{"compound": "Zr2PdAl3", "space_group": "R-3m", "method": "DFT-r2SCAN", "perceptual lightness L*": 77, "redness (a*)": 2, "yellowness (b*)": 3, "CIELAB chroma C*": 4}
{"compound": "Sr2ScPd7P3", "space_group": "I-4m2, no. 119", "method": "DFT-r2SCAN", "perceptual lightness L*": 77, "redness (a*)": 0.00, "yellowness (b*)": 11, "CIELAB chroma C*": 11}
{"compound": "YAu6Sn", "space_group": "C2/m, no. 12", "method": "DFT-r2SCAN", "perceptual lightness L*": 87, "redness (a*)": -1, "yellowness (b*)": 6, "CIELAB chroma C*": 6}
{"compound": "La2Rh4AuAs3", "space_group": "P-4m2, no. 115", "method": "DFT-r2SCAN", "perceptual lightness L*": 75, "redness (a*)": 1, "yellowness (b*)": 0.00, "CIELAB chroma C*": 1}
{"compound": "Y3Mg3Au2Zn", "space_group": "P-62m", "method": "DFT-r2SCAN", "perceptual lightness L*": 84, "redness (a*)": 1, "yellowness (b*)": 4, "CIELAB chroma C*": 4}
{"compound": "Sr2InTeO6", "space_group": "P21/c, no. 14", "method": "DFT-r2SCAN", "perceptual lightness L*": 37, "redness (a*)": 1, "yellowness (b*)": 5, "CIELAB chroma C*": 5}
{"compound": "V5GaAl2", "space_group": "I4/mmm, no. 139", "method": "DFT-r2SCAN", "perceptual lightness L*": 78, "redness (a*)": 1, "yellowness (b*)": -2, "CIELAB chroma C*": 2}
{"compound": "CuAu5", "space_group": "P-62m, no. 189", "method": "DFT-r2SCAN", "perceptual lightness L*": 83, "redness (a*)": 0.00, "yellowness (b*)": 8, "CIELAB chroma C*": 8}